Simulation summary

According to GGA-PBE, a neutral Co vacancy in Co2FeSi (Fm-3m) (32-atom cell, from the pure elements) has a formation energy of 0.71 eV. At the PET-OMAD-S (machine-learned potential) level, the neutral Au vacancy (VAu) in C15 Au2Na (24-atom cell, Na-rich) shows a formation energy of 0.54 eV. According to GGA-PBEsol, the neutral Ti vacancy (VTi) (next to 6 N) in CNTi2 (R-3m, No. 166) (32-atom cell, from the pure elements) has a formation energy of 4.53 eV. According to r²SCAN+D4, the neutral O vacancy (VO) (next to 2 Sb and 1 Zn) in schafarzikite-type O4Sb2Zn (28-atom cell, from the pure elements) (remark: doubtful: it includes the strain energy of another functional's geometry) has a formation energy of 3.86 eV. According to MACE-MPA-0 (machine-learned potential), the neutral Ca vacancy (VCa) in CaIrO3 (Cmcm, No. 63) (30-atom cell, from the pure elements) has a formation energy of 5.66 eV. At the r²SCAN+D4 level, the neutral Sr vacancy (VSr) in AsCaISr (Pmm2, No. 25) (32-atom cell, from the pure elements) (remark: doubtful: it includes the strain energy of another functional's geometry) shows a formation energy of 3.39 eV. At the r²SCAN+rVV10 level, a neutral native Ge interstitial (Ge_i) in ordered Ge0.125Si0.875 (R3, No. 146) (32-atom cell, Si-rich) (remark: doubtful: it includes the strain energy of another functional's geometry) shows a formation energy of 1.69 eV. At the GGA-PBE level, a neutral S-on-Se antisite defect (SSe) (site 2 of 2) in ordered ZnS0.5Se0.5 (P3m1, No. 156) (32-atom cell, from the pure elements) shows a formation energy of -0.23 eV.